When the (010) orthorhombic ordered W0.25Mo0.75 surface [Cmmm, no. 65] (thickness t = 4.4 Å) is calculated with WC (remark: doubtful), the D(E) averaged from about 0.2 eV below to about 0.2 eV above E_F is 1.012 states/eV per atom.
When a (111) film of As2Ni (~10 Å thick, outermost As replaced by P) is calculated with GGA-PBE, the D(E) averaged from about 0.2 eV below to about 0.2 eV above E_F is 0.384 states/eV per atom.
When the (110) C11b Si2W surface (thickness t = 13.7 Å) is calculated with GGA-PBE, the D(E) averaged from about 0.2 eV below to about 0.2 eV above E_F is 0.461 states/eV per atom.
We ran GGA-PBE on the (111) body-centered cubic Nb surface (thickness t = 5.6 Å) and found that its D(E) averaged from about 0.2 eV below to about 0.2 eV above E_F is 0.829 states/eV per atom.
When the (110) tetragonal Mo3N4Ta3 surface [P4mm, no. 99] (thickness t = 8.6 Å) is calculated with GGA-PBE, the D(E) averaged from about 0.2 eV below to about 0.2 eV above E_F is 0.586 states/eV per atom.
We ran GGA-PBEsol on the (10-10) trigonal AuCuIn2 surface [P-3m1, no. 164] (thickness t = 10.9 Å) (remark: doubtful) and found that its D(E) averaged from about 0.2 eV below to about 0.2 eV above E_F is 0.412 states/eV per atom.
We ran DFT-LDA on rhombohedral PtTe [R-3m, no. 166] and found that its D(E) averaged from about 0.2 eV below to about 0.2 eV above E_F is 0.489 states/eV per atom and its average Fermi velocity is 7.692 10⁵ m/s.
We ran MS2 on NiAs-type VP [P63/mmc] and found that its D(E) averaged from about 0.2 eV below to about 0.2 eV above E_F is 0.582 states/eV per atom and its average Fermi velocity is 2.443 10⁵ m/s.
We ran DFT-LDA on tetragonal N2Sr [I4/mmm, no. 139] and found that its D(E) averaged from about 0.2 eV below to about 0.2 eV above E_F is 0.485 states/eV per atom and its average Fermi velocity is 5.389 10⁵ m/s.
When tetragonal CMoTi [I-4m2, no. 119] is calculated with DFT-LDA, the D(E) averaged from about 0.2 eV below to about 0.2 eV above E_F is 0.596 states/eV per atom.
When the (0001) hexagonal Ir3Pt surface [P63/mmc, no. 194] (thickness t = 6.7 Å) is calculated with r²SCAN, the D(E) averaged from about 0.2 eV below to about 0.2 eV above E_F is 1.536 states/eV per atom.
When the (100) surface of HfWTe8 [P422] (13.2 Å film) is calculated with GGA-PBE, the D(E) averaged from about 0.2 eV below to about 0.2 eV above E_F is 0.568 states/eV per atom.
When a (0001) film of Sb (~11 Å thick, outermost Sb replaced by Sn) is calculated with WC, the D(E) averaged from about 0.2 eV below to about 0.2 eV above E_F is 0.584 states/eV per atom.
We ran DFT-LDA on monoclinic ordered Zr0.5Ti0.5Se2 [P2/m, no. 10] and found that its D(E) averaged from about 0.2 eV below to about 0.2 eV above E_F is 0.227 states/eV per atom.
When the (100) tetragonal BiSn surface [I-4m2, no. 119] (thickness t = 15.5 Å) is calculated with r²SCAN, the D(E) averaged from about 0.2 eV below to about 0.2 eV above E_F is 0.491 states/eV per atom.
When the (010) orthorhombic CV2 surface [Pbcn, no. 60] (thickness t = 5.7 Å) is calculated with GGA-PBE, the D(E) averaged from about 0.2 eV below to about 0.2 eV above E_F is 1.063 states/eV per atom.
When a sheet of Hf2TaS5Se [Cm] (2 layers) is calculated with r²SCAN, the D(E) averaged from about 0.2 eV below to about 0.2 eV above E_F is 0.287 states/eV per atom.
We ran GGA-PBEsol on the (10-10) trigonal Cu2Ru4Ta3Ti3 surface [P-3m1, no. 164] (thickness t = 11.4 Å) and found that its D(E) averaged from about 0.2 eV below to about 0.2 eV above E_F is 0.698 states/eV per atom.
We ran r²SCAN+D3(BJ) on a sheet of 3R-NbS2 [R3m] (3 layers) and found that its D(E) averaged from about 0.2 eV below to about 0.2 eV above E_F is 0.921 states/eV per atom.
When the (010) monoclinic CaCo4Si4Zr surface [C2/m, no. 12] (thickness t = 7.6 Å) is calculated with PW91, the D(E) averaged from about 0.2 eV below to about 0.2 eV above E_F is 0.686 states/eV per atom.
We ran WC on the (11-20) rhombohedral CuTa surface [R-3m, no. 166] (thickness t = 5.6 Å) and found that its D(E) averaged from about 0.2 eV below to about 0.2 eV above E_F is 0.918 states/eV per atom.
When the (010) orthorhombic Fe3Mn surface [Cmmm, no. 65] (thickness t = 3.9 Å) is calculated with PW91 (remark: doubtful), the D(E) averaged from about 0.2 eV below to about 0.2 eV above E_F is 0.970 states/eV per atom, the spin polarisation in the vicinity of the Fermi level is -16.94 % and the highest spin magnetic moment among all atomic sites is 2.448 μ_B.
We ran DFT-LDA on the (110) monoclinic Cd2Ni3Sn2 surface [C2/m, no. 12] (thickness t = 7.7 Å) and found that its D(E) averaged from about 0.2 eV below to about 0.2 eV above E_F is 0.631 states/eV per atom.
When a sheet of tetragonal ClFe2P [P4mm, no. 99] (1 ML) is calculated with rev-vdW-DF2, the D(E) averaged from about 0.2 eV below to about 0.2 eV above E_F is 0.743 states/eV per atom, the spin polarisation in the vicinity of the Fermi level is -2.59 % and the highest spin magnetic moment among all atomic sites is 2.182 μ_B.
When the (100) surface of CeRu2Si2 [I4/mmm] (6.2 Å film) is calculated with GGA-PBEsol, the D(E) averaged from about 0.2 eV below to about 0.2 eV above E_F is 1.509 states/eV per atom, the spin polarisation in the vicinity of the Fermi level is 27.75 % and the highest spin magnetic moment among all atomic sites is 0.223 μ_B.
We ran GGA-PBEsol on CoAgSi4 [R-3m] and found that its D(E) averaged from about 0.2 eV below to about 0.2 eV above E_F is 0.459 states/eV per atom.
We ran GGA-PBEsol on the (100) surface of CoCu [C2/m] (8.1 Å film) and found that its D(E) averaged from about 0.2 eV below to about 0.2 eV above E_F is 0.964 states/eV per atom, its spin polarisation in the vicinity of the Fermi level is -61.59 % and its highest spin magnetic moment among all atomic sites is 1.635 μ_B.
We ran GGA-PBE on the (010) alpha-SiZr surface (thickness t = 3.8 Å) and found that its D(E) averaged from about 0.2 eV below to about 0.2 eV above E_F is 0.618 states/eV per atom.
When the (001) tetragonal AlN3Zr2 surface [I4/mmm, no. 139] (thickness t = 13.3 Å) is calculated with revPBE, the D(E) averaged from about 0.2 eV below to about 0.2 eV above E_F is 0.318 states/eV per atom.
We ran GGA-PBE on tetragonal Ge2LuNi2 [I4/mmm, no. 139] and found that its D(E) averaged from about 0.2 eV below to about 0.2 eV above E_F is 0.648 states/eV per atom.
We ran r²SCAN on a (001) film of VW2 (approximately 13 Å thick, {110} in cubic notation, with rhenium replacing the outermost tungsten) and found that its D(E) averaged from about 0.2 eV below to about 0.2 eV above E_F is 0.559 states/eV per atom.
When the (100) surface of PdNiGeSi [Pmn21] (10.0 Å film) is calculated with GGA-PBEsol, the D(E) averaged from about 0.2 eV below to about 0.2 eV above E_F is 0.399 states/eV per atom.